compound & space group & case & functional & remark & substitution energy [eV] \\
\hline
Si₃Y₅ & P6₃/mcm, hexagonal & lithium dopant on a silicon site, on 1 of 12 sublattice sites & HSE06 & doubtful: it includes the strain energy of another functional's geometry & 3.12 \\
InMnRh₂ & Fm3̄m, cubic & zinc dopant on an indium site, on 1 of 8 sublattice sites & HSE06 & not the ground state & 0.85 \\
Au₃CuLa₂ & Pmm2, orthorhombic & platinum dopant on a gold site (next to 3 Au), on 1 of 12 sublattice sites & r²SCAN+rVV10 & - & -0.40 \\
Ba₂InMg₆ & C2/m, monoclinic & lanthanum dopant on a barium site, on 1 of 8 sublattice sites & SevenNet-l3i5 (machine-learned potential) & - & -0.03 \\
BaPdSi₃ & I4mm, tetragonal & bismuth dopant on a silicon site (5-fold site), on 1 of 15 sublattice sites & PBEsol & - & 0.46 \\
Fe₃MnSe₄ & P4̄2m, tetragonal & phosphorus dopant on a selenium site, on 1 of 16 sublattice sites & PBEsol & - & 0.20 \\
K₂NbO₆Sn & Fm3̄m, cubic & gallium dopant on a tin site, on 1 of 4 sublattice sites & HSE06 & - & 2.43 \\
TiTa2Fe3 & P4/mmm & Ru substituting for Fe (14-fold site), 1 in 12 & OFR2 & doubtful: it includes the strain energy of another functional's geometry & -0.57 \\
wurtz-kesterite GeLi₂Se₄Zn & - & nickel dopant on a lithium site (site 1 of 2), on 1 of 8 sublattice sites & HSE06 & - & 1.64 \\
AsS₂SiY₄ & P2/m, monoclinic & indium dopant on a silicon site, on 1 of 4 sublattice sites & r²SCAN+rVV10 & - & 1.70 \\
CaMg₄Rh & Pmma, orthorhombic & silver dopant on a magnesium site (6-fold site), on 1 of 16 sublattice sites & LAK & doubtful: it includes the strain energy of another functional's geometry & 0.34 \\
Nb₃Sb₂Te₅ & I4̄3m, cubic & lead dopant on an antimony site, on 1 of 8 sublattice sites & HSE06 & doubtful: it includes the strain energy of another functional's geometry & 1.30 \\
RuTi₂ & I4/mmm, tetragonal & molybdenum dopant on a titanium site, on 1 of 18 sublattice sites & PET-OMAD-S (machine-learned potential) & - & 0.39 \\
copper(I) tetracyanoborate (CuBC₄N₄) & P4̄3m, cubic & ruthenium dopant on a copper site, on 1 of 4 sublattice sites & rMS-RPBEl & doubtful: it includes the strain energy of another functional's geometry & 2.52 \\
calcium tellurate (CaTeO₄) & Pbcn, orthorhombic & nitrogen dopant on an oxygen site (next to 2 Te), on 1 of 32 sublattice sites & HSE06 & - & 4.65 \\
MoO₄Sn & I4₁md, tetragonal & tungsten dopant on a molybdenum site, on 1 of 4 sublattice sites & r²SCAN+D3(BJ) & not the ground state; doubtful: it includes the strain energy of another functional's geometry & -0.05 \\
niobium diboride (NbB₂) & P3̄m1, trigonal & silicon dopant on a niobium site, on 1 of 18 sublattice sites & SG4 & doubtful: it includes the strain energy of another functional's geometry & 4.63 \\
MgCd3SeTe3 & Amm2 & S substituting for Se, 1 in 4 & PET-OMAD-S (machine-learned potential) & - & 0.00 \\
Ag₅MgY₂ & I4/mmm, tetragonal & zirconium dopant on an yttrium site, on 1 of 8 sublattice sites & MACE-MPA-0 (machine-learned potential) & - & 0.83 \\
lead(IV) sulfide (PbS₂) & Pa3̄, cubic & indium dopant on a lead site, on 1 of 16 sublattice sites & AM05 & doubtful: it includes the strain energy of another functional's geometry & 0.41 \\
chalcopyrite CdGeAs2 & I-42d & Zn substituting for Cd, 1 in 10 & r²SCAN+rVV10 & - & -0.21 \\
BaCaS₃Zn & Cmcm, orthorhombic & gallium dopant on a zinc site, on 1 of 6 sublattice sites & PBEsol & - & 1.07 \\
Hf₂IrMn & Fm3̄m, cubic & nickel dopant on an iridium site, on 1 of 8 sublattice sites & r2SCAN & doubtful: it includes the strain energy of another functional's geometry & 1.75 \\
RuV₁₅ & Pm3̄m, cubic & iron dopant on a vanadium site (site 4 of 4), on 1 of 30 sublattice sites & LDA & doubtful: it includes the strain energy of another functional's geometry & -0.76 \\
GaN₂Ti₇ & Fm3̄m, cubic & phosphorus dopant on a nitrogen site, on 1 of 8 sublattice sites & PBEsol & - & 3.86 \\
HfNi₄Pt & F4̄3m, cubic & cobalt dopant on a platinum site, on 1 of 4 sublattice sites & PBEsol & - & 1.57 \\
Ca₂Cu₄PSi₃ & P4mm, tetragonal & arsenic dopant on a phosphorus site, on 1 of 4 sublattice sites & r2SCAN & - & 0.26 \\
AuInSn & P4₂/mmc, tetragonal & aluminum dopant on a tin site, on 1 of 8 sublattice sites & PBEsol & doubtful & -0.10 \\
BaBi₂O₆ & P3̄1m, trigonal & selenium dopant on an oxygen site, on 1 of 18 sublattice sites & HSE06 & doubtful: it includes the strain energy of another functional's geometry & 2.01 \\
BaGaS₄Sb & P2₁/m, monoclinic & cadmium dopant on a gallium site, on 1 of 4 sublattice sites & LDA & doubtful: it includes the strain energy of another functional's geometry & 1.93 \\
CdPb₃S₄ & Imm2, orthorhombic & silver dopant on a lead site (5-fold site), on 1 of 9 sublattice sites & vdW-DF3-opt2 & - & 1.43 \\
Ba3W2O9 & R-3m & Sr substituting for Ba (site 1 of 2), 1 in 12 & OFR2 & doubtful: it includes the strain energy of another functional's geometry & 0.07 \\